Calculated properties

- CrB-type NbB: r2SCAN one-dimensional rms displacement of Nb atoms at 298 K 0.044 Å, one-dimensional rms displacement of B atoms at 298 K 0.062 Å